First-principles data

Cd3ZnS2Se2 (P3m1) | DFT-HSE06 | calculated smallest direct gap: 1.745 eV
CsCuCl3 (C2221), +1% biaxial strain in the (001) plane | DFT-HSE06 | calculated smallest direct gap: 0.827 eV; vs measured: CsCuCl3 (hexagonal, P6122): optical gap = 2.2 eV (film, 298 K, direct, UV-Vis Tauc plot)
tetragonal barium metatitanate | GW (G0W0 from PBE) | calculated smallest direct gap: 3.872 eV; vs measured: smallest direct gap = 3.05 eV (tetragonal, single crystal, 298 K, from k^2 extrapolation, optical absorption edge)
Ge3HfF10 (#47), at the lattice parameters of Sn3HfF10 | mBJ | calculated smallest direct gap: 3.643 eV